Calculated properties

In4CdZnSe8 (C2), -0.5% uniaxial strain parallel to [001] by DFT-r2SCAN → hole mass (harmonic mean over directions) 0.338 m_e, energy relative to the unstrained cell 0.129 meV/atom, uniaxial stress, positive in tension -0.247 GPa